{"compound": "4H-SiC", "system": "pair made of F at the C position and Mg at the Si position, 4H polytype, charge 0, spin 1/2, on the hexagonal site of C and the quasi-cubic site of Si, about C1 symmetry, nucleus: Si with 3 C at 1.85 to 1.86 Å, with the most spin", "method": "r²SCAN on HSE06 geometries", "remark": "this charge is never the stable one", "N↑ − N↓ in the atom's Voronoi cell [electrons]": 0.452}
{"compound": "HfZrO4", "space_group": "Pc", "system": "C on O's site next to W on Hf's site, polar orthorhombic phase, Hf and Zr in alternate (001) planes, charge +1, spin 1/2, on the O site with 2 Hf and 1 Zr at a mean 2.11 Å, about C1 symmetry, nucleus: Hf with 6 O at 2.03 to 2.23 Å and 1 C at 2.36 Å, 2.36 Å from the atom with the most spin", "method": "DFT-HSE06", "remark": "this charge is never the stable one", "N↑ − N↓ in the atom's Voronoi cell [electrons]": -0.004, "atomic d spin population ρd (PAW sphere) [electrons]": -0.004}
{"compound": "cubic Y2O3", "space_group": "No. 206", "system": "pair made of Ge at the Y position and N at the O position, charge +3, spin 1/2, on the Y site with 6 O at a mean 2.28 Å, about C1 symmetry, nucleus: Y with 6 O at 2.18 to 2.42 Å, 3.3 Å from the atom with the most spin", "method": "DD-PBE0 on HSE06 geometries", "N↑ − N↓ in the atom's Voronoi cell [electrons]": 0.005}
{"compound": "InP", "system": "pair made of the In vacancy and interstitial H, charge -1, spin 1/2, about Cs symmetry, nucleus: P with 3 In at 2.51 to 2.53 Å, 4.04 Å from the atom with the most spin, mean of 2 alike", "method": "DFT-HSE06", "N↑ − N↓ in the atom's Voronoi cell [electrons]": 0.021, "Ns↑ − Ns↓ in the atom's PAW sphere [electrons]": 0.003, "p-projected spin magnetization within the atom's PAW sphere [electrons]": 0.010}
{"compound": "GaN", "system": "pair made of Ca at the Ga position and Fe at the Ga position, charge +1, spin 5/2, about Cs symmetry, nucleus: Fe with 4 N at 1.83 to 1.94 Å, part of the defect and with the most spin", "method": "DD-PBE0 on HSE06 geometries", "remark": "the ground state is unsure", "N↑ − N↓ in the atom's Voronoi cell [electrons]": 3.523}
{"compound": "monoclinic ZrO2", "space_group": "P21/c", "system": "Ca on Zr's site next to F on O's site, charge 0, spin 1/2, on the O site with 3 Zr at a mean 2.09 Å, about C1 symmetry, nucleus: Ca with 1 F at 2.23 Å and 6 O at 2.26 to 2.40 Å, part of the defect, 2.36 Å from the atom with the most spin", "method": "r²SCAN on HSE06 geometries", "remark": "this charge is never the stable one", "N↑ − N↓ in the atom's Voronoi cell [electrons]": 0.014}
{"compound": "HfSiO4", "space_group": "No. 141", "system": "pair made of Y at the Hf position and Y at the Hf position, charge 0, spin 1, about C2h symmetry, nucleus: Si with 4 O at 1.59 to 1.68 Å, 1.68 Å from the atom with the most spin, mean of 2 alike", "method": "DD-PBE0 on HSE06 geometries", "N↑ − N↓ in the atom's Voronoi cell [electrons]": -0.013}
{"compound": "rutile (TiO2)", "system": "Ru at the Ti position, charge -1, spin 1/2, about D2h symmetry, nucleus: Ti with 6 O at 1.94 to 2.01 Å, 3.57 Å from the atom with the most spin, mean of 4 alike", "method": "DFT-HSE06", "N↑ − N↓ in the atom's Voronoi cell [electrons]": 0.007, "atomic d spin population ρd (PAW sphere) [electrons]": 0.007}